Computed values

formula	space group	case	method	result	expt.
triclinic Y<sub>3</sub>CuO<sub>5</sub>	P1, no. 1	-	r2SCAN	theoretical least direct gap 2.76 eV	-
monoclinic Cd<sub>3</sub>Cr<sub>9</sub>TeS<sub>15</sub>	Pm, no. 6	-	r2SCAN	bulk modulus 85 GPa	-
Ni4Fe2O11	R3m	-	r²SCAN+U	largest atomic moment 3.85 μB; magnetisation 0.00 T; lead of parallel spins over the best other order -106 meV per magnetic atom	-
tetragonal YCr<sub>2</sub>Si<sub>2</sub>	I4/mmm, no. 139	-	r2SCAN	density 4.88 g/cm³; energy above competing phases -89 meV/atom; cohesive energy 4.65 eV/atom; states at Fermi level 0.43 per eV per atom	-
orthorhombic (H<sub>3</sub>O)Fe<sub>2</sub>O(AsF<sub>6</sub>)<sub>4</sub>F	Pmc2<sub>1</sub>, no. 26	-	r²SCAN+U+rVV10	energy of formation -2.2 eV per atom	-
monoclinic Mo<sub>5</sub>S<sub>12</sub>	C2, no. 5	nonmagnetic calculation	rev-vdW-DF2	density 2.78 g/cm³; states at Fermi level 0.609 per eV per atom	-
orthorhombic Sr<sub>5</sub>P<sub>2</sub>O<sub>2</sub>	Pnma, no. 62	-	r2SCAN	volume 25 Å³ per atom	-
monoclinic LiSi<sub>2</sub>N<sub>3</sub>	Cc, no. 9	-	r2SCAN	energy of formation -1.3 eV per atom	-
triclinic Sn<sub>3</sub>Se<sub>7</sub>	P-1, no. 2	-	r²SCAN+rVV10	net moment 0.0 μB per atom	-
monoclinic Sr<sub>6</sub>Y<sub>2</sub>Al<sub>4</sub>O<sub>15</sub>	C2, no. 5	-	r2SCAN	shear modulus 59 GPa; Young's modulus 148 GPa	-
hexagonal AlN	P6<sub>3</sub>/mmc, no. 194	-	DD-r²SCANH	theoretical band gap 7.2 eV	AlN (P63mc): band gap = 6.02 eV
rhombohedral Mg<sub>2</sub>HgCdTe<sub>4</sub>	R3m, no. 160	-	AMSET (on r²SCAN's bands)	mobility of electrons in the cell 432.3 cm²/(V s); mobility of holes in the cell 106.0 cm²/(V s)	-
orthorhombic NiN<sub>2</sub>O<sub>2</sub>F<sub>4</sub>	Pnnm, no. 58	-	r²SCAN+rVV10	energy of formation -1.1 eV per atom	-
triclinic ScGaO<sub>2</sub>	P-1, no. 2	-	r2SCAN	volume 13 Å³ per atom	-
orthorhombic BaTa<sub>4</sub>Ni<sub>4</sub>	Cmme, no. 67	nonmagnetic calculation	r2SCAN	energy of formation -0.2 eV per atom	-
orthorhombic Ti<sub>6</sub>Co<sub>2</sub>AuC<sub>6</sub>	Cmme, no. 67	double counting: fixed, bands: pbesol, kelvin: 600	PBEsol+DMFT at 600 K with a fixed double counting	magnetic ions' share of the states at the poorer edge of the gap by DMFT, taken as 0 if there is no gap or a wide band sets it 0.00 %	-